r2SCAN gives neutral Sn on the Pt site (site 1 of 2) in TiSnPt2Se8 (space group P3m1) (36-atom simulation cell) a density of states within about 0.4 eV of the Fermi level of 0.180 states/eV per atom.
PBEsol predicts that the (100) facet of Zr2RhAu6 (space group C2/m) (t_film = 12.0 Å) has a calculated band gap of 0.0 eV.
r2SCAN-L gives the neutral Pd self-interstitial in HfPtPd2Te8 (space group P3m1) (36-atom simulation cell) a density of states within about 0.4 eV of the Fermi level of 0.429 states/eV per atom.
HSE06 gives Ga replacing In (12-fold site) in BaPt4In6 (space group P-6m2) (site fraction 1/18) a substitution energy of 0.0 eV.
r2SCAN+D3(BJ) gives Zr replacing Nb (site 2 of 5) in TiNb5Al2C4 (space group P3m1) (site fraction 1/20) a density of states within about 0.4 eV of the Fermi level of 0.316 states/eV per atom.
r2SCAN gives Mn replacing Co (site 2 of 3) in Ti3IrCo2 (space group P-3m1) (site fraction 1/12) a substitution energy of 0.3 eV.
HISS gives In substituting for Si in SiBiSe3 (space group R-3) (1 in 6) (remark: doubtful) a net spin moment of the cell of 1 μB.
HSE06 gives W2Mo (space group C2/m) a density of states within about 0.4 eV of the Fermi level of 0.349 states/eV per atom.
LDA gives Li6Ba4TaNbN8 (space group C2) (remark: doubtful: it includes the strain energy of another functional's geometry) an energy of formation of -1.3 eV per atom.
AM05 predicts that Li replacing Ga in Ca2GaAl2 (space group C2/m) (site fraction 1/6) (remark: doubtful: it includes the strain energy of another functional's geometry) has a substitution energy of 1.2 eV.
HISS predicts that Hf replacing Sc in CaScPt2Ga2 (space group P-3m1) (site fraction 1/6) has a density of states within about 0.4 eV of the Fermi level of 0.427 states/eV per atom.
HSE06 gives a neutral Sc vacancy (site 1 of 4) in Y3Sc4InN8 (space group Cm) (32-atom cell) a calculated widest gap near the Fermi level of 1.195 eV, a calculated gap between filled and empty levels of 0.000 eV and a largest spin moment on one atom of 0.481 μB.
MACE-MPA-0 (machine-learned potential) predicts that Ni4Cu (space group I4/mmm) has a shear modulus (Hill average) of 82.32 GPa, a Young's modulus (Hill average) of 215.5 GPa, an elastic constant C11 of 330.3 GPa, an elastic constant C12 of 76.95 GPa, an elastic constant C13 of 157.1 GPa and an elastic constant C33 of 248.8 GPa.
PBEsol gives a neutral Pt vacancy (next to 12 Pt) in Pt7Ag (space group Fm-3m) (32-atom cell, Ag-rich) a defect formation energy of 1.7 eV.
PBEsol predicts that Mn substituting for Ge in Fe3Ge (space group Fm-3m) (1 in 8) has a density of states within about 0.4 eV of the Fermi level of 0.942 states/eV per atom, a spin polarisation near the Fermi level of 6.41 %, a net spin moment of the cell of 44.29 μB and a largest spin moment on one atom of 2.555 μB.
PET-OMat-S (machine-learned potential) predicts that Ag4AlIn3Se8 (space group C2) has an energy of formation of -0.5 eV per atom.
SevenNet-0 (machine-learned potential) predicts that Sr4Zn4BiAs3F4 (space group I4mm) has a shear modulus (Hill average) of 17.35 GPa, a Young's modulus (Hill average) of 46.50 GPa, a highest zone-centre vibration of the computed cell of 272.6 cm⁻¹, an energy of mixing from SrZnBiF and SrZnAsF in the P4/nmm structure of 9.109 meV/atom, a Poisson's ratio (Hill average) of 0.340 and a longitudinal speed of sound in a polycrystal of 3.572 km/s.
PBEsol predicts that Bi2InS4I (space group C2/m) has a bulk modulus of 26 GPa.
r2SCAN+SOC gives Ta replacing Ca in CaMgLa2 (space group P4/mmm) (site fraction 1/8) a substitution energy of 2.3 eV.
HSE06 predicts that Si replacing P in MgMn2P2O8F2 (space group P-1) (site fraction 1/4) has a calculated widest gap near the Fermi level of 2.713 eV, a calculated gap between filled and empty levels of 2.713 eV, a net spin moment of the cell of 1 μB and a largest spin moment on one atom of 3.454 μB.
r2SCAN predicts that Bi substituting for Mo in MoN (space group P3m1) (1 in 18) has a lattice constant a of 2.890 Å, a lattice constant c of 2.893 Å, a mean distance from the doped site to its 6 nearest neighbours of 2.418 Å and a change in volume per atom of 3.852 %.
LDA predicts that Li substituting for Ni in CuAl2-type Ta2Ni (space group I4/mcm) (25% Li) has a density of states within about 0.4 eV of the Fermi level of 0.968 states/eV per atom.
r2SCAN+SOC predicts that the (001) facet of ZrIr2Si (space group Cmcm) (t_film = 10.3 Å) has a calculated band gap of 0.0 eV.
r2SCAN+SOC predicts that Ge replacing P (site 2 of 2) in B2PSb (space group R3m) (site fraction 1/18) has a calculated widest gap near the Fermi level of 0.453 eV and a calculated gap between filled and empty levels of 0.000 eV.
r2SCAN gives the (001) surface of YbCoO3 (space group Pnma) (10.0 Å film) a mean distance to the nearest neighbour of 1.942 Å, a distance between the film's outermost nuclei of 9.192 Å and a shortest distance between two atoms of 1.828 Å.
r2SCAN+SOC predicts that CaLaAuZn (space group F-43m) has an energy of formation of -0.6 eV per atom.
GAM predicts that a neutral Ni monovacancy (site 4 of 5) in FeNi14Si (space group P4/mmm) (32-atom simulation cell) has a density of states within about 0.4 eV of the Fermi level of 1.230 states/eV per atom, a spin polarisation near the Fermi level of -67.27 %, a net spin moment of the cell of 20.7 μB and a largest spin moment on one atom of 3.084 μB.
EAM (force field) predicts that the (001) facet of Au2Cu (space group I4/mmm) (t_film = 17.2 Å) has a surface energy of 1.2 J/m².
EV93 gives neutral Ti on the Si site in TaTi2C2Si (space group P-3m1) (48-atom simulation cell) a density of states within about 0.4 eV of the Fermi level of 0.343 states/eV per atom.
PBEsol predicts that WPd5Cu4 (space group P4/mmm) has a bulk modulus of 200 GPa.
HSE06 gives a neutral Ni monovacancy (6-fold site) in Ti6Ni7 (space group R-3m) (in the titanium-rich limit, using a cell of 52 atoms) (remark: doubtful: it includes the strain energy of another functional's geometry) a defect formation energy of 1.7 eV.
r2SCAN gives Ag replacing Pd (site 1 of 4) in Pd9Al2Bi (space group P4/mmm) (site fraction 1/36) a density of states within about 0.4 eV of the Fermi level of 0.521 states/eV per atom.